Calculated properties

methylated a-SiO2 (SiOCH model) with 2.8 Si-CH3 and 1.4 OH per nm², reaction C2H3O2* + H2 → AcOH + H* at a full inhibitor layer of acetic acid (bound by AcOH + OH* → C2H3O2* + H2O; 0.7 per nm²), 1.45 nm² cell, gas at 10 Pa
functional: transition-state theory on optB88-vdW//r2SCAN+rVV10
remark: r2SCAN+rVV10 missed its lab check on layers' densities and losses; one patch of a glass that a learned potential made; the slab may have a lower form
log10 of the net rate per site in s⁻¹ at 150 °C, ignoring competing reactions: -15.7
log10 of the net rate per site in s⁻¹ at 250 °C, ignoring competing reactions: -12.3
log10 of the net rate per site in s⁻¹ at 350 °C, ignoring competing reactions: -9.9
log10 of the net rate per site in s⁻¹ at 450 °C, ignoring competing reactions: -8.3

wurtzite AlN with Sc on 16.7% of the cation sites, (0001) film at -1% biaxial strain, one quasi-random Al40Sc8N48 cell, uniform polarization reversal through the layered hexagonal structure
functional: r2SCAN+rVV10
remark: not checked against measurements
ferroelectric switching energy barrier: 408.0 meV per formula unit
energy difference between the reversed and initial states at fixed dopant positions: 1.3 meV per formula unit

clean w-ZnO(10-10), ligand transfer O* + SOCl2 → O-SOCl* + Cl*, which hands Cl to a top Zn atom (originally bonded to 3 O), 1.34 nm² cell
functional: r2SCAN+rVV10
remark: not checked against measurements
reactant adsorption energy before reaction (negative means binding): -1.06 eV
reaction energy relative to the separated reactants: -3.00 eV
minimum ΔE_rxn over the sites sampled (separated reactants → product): -3.11 eV

reduced-density amorphous InGaZnO4 (ρ = 5.53 g cm⁻³), O atom (bonded to 1 In, 1 Ga and 2 Zn; 3.00 Å from the defect) at interstitial H (charge -1; as H on metal; nearest metals Ga at 1.5 Å, Ga at 2.5 Å, Ga at 2.6 Å, Zn at 3.2 Å and Ga at 3.4 Å)
functional: DFT (r2SCAN)
remark: such values missed their lab check; a learned potential made the glass; usually not the lowest form at this charge; includes a lasting rearrangement of the glass
NQCC C_Q for ¹⁷O: -2.75 MHz
quadrupole asymmetry parameter η: 0.69